Crystal	System	Functional	Remark	Minimum segregation energy over all sites, relative to a substitutional site in bulk W (negative if bound) [eV]
Ni in bcc W at the Σ = 3 symmetric tilt boundary, GB plane (111), rotation axis [1-10]	one segregated atom for every 0.70 nm² of boundary	RPBE	the same calculation in r2SCAN missed its lab check	-1.70